Formula & Space group & System & Theory & Result \\
\hline
C₁₇H₁₃F₃O₅S & P1̄, no. 2 & at 0.5 gigapascals & rVV10 & frequency of the lowest Γ-point optical mode (negative values denote imaginary frequencies) 30.95 cm^-1 \\
Hg2PbS3 & P-3m1 & - & MACE-MPA-0 (machine-learned potential) & frequency of the lowest Γ-point optical mode (negative values denote imaginary frequencies) -112.2 cm^-1 \\
HfNb₂Cu & P4/mmm, no. 123 & - & DFT-PBEsol & frequency of the lowest Γ-point optical mode (negative values denote imaginary frequencies) 79.25 cm^-1 \\
Mg2In2S3Te2 & P-3m1 & - & MACE-MPA-0+D3(BJ) (machine-learned potential) & frequency of the lowest Γ-point optical mode (negative values denote imaginary frequencies) 22.71 cm^-1 \\
Ca₂TeCl₂ & P3̄m1, no. 164 & - & DFT (LDA) & frequency of the lowest Γ-point optical mode (negative values denote imaginary frequencies) 115.2 cm^-1 \\
NaLaTi₂O₆ & R3, no. 146 & - & DFT-PBEsol & frequency of the lowest Γ-point optical mode (negative values denote imaginary frequencies) 24.56 cm^-1; mean high-frequency relative permittivity 6.421; polarization-averaged long-wavelength refractive index 2.534; signed birefringence (n_ε − n_ω) -0.050 \\
C4H5N3O2 & P1 & - & rVV10 & frequency of the lowest Γ-point optical mode (negative values denote imaginary frequencies) 80.95 cm^-1 \\
BePbPSb & Cc, no. 9 & - & PET-MAD-S 1.6 (machine-learned potential) & frequency of the lowest Γ-point optical mode (negative values denote imaginary frequencies) 61.05 cm^-1 \\
Hf₅C₄Se & R3̄m, no. 166 & - & SevenNet-0 (machine-learned potential) & frequency of the lowest Γ-point optical mode (negative values denote imaginary frequencies) 55.84 cm^-1 \\
ZrPd₄Au₄ & I4/mmm, no. 139 & - & PET-OMat-S (machine-learned potential) & frequency of the lowest Γ-point optical mode (negative values denote imaginary frequencies) 73.54 cm^-1 \\
Cd₅HgS₃Te₃ & Cm, no. 8 & - & MACE-MPA-0 (machine-learned potential) & frequency of the lowest Γ-point optical mode (negative values denote imaginary frequencies) 30.11 cm^-1 \\
Mn4Fe3Al & Immm & - & MACE-MPA-0 (machine-learned potential) & frequency of the lowest Γ-point optical mode (negative values denote imaginary frequencies) 126.7 cm^-1 \\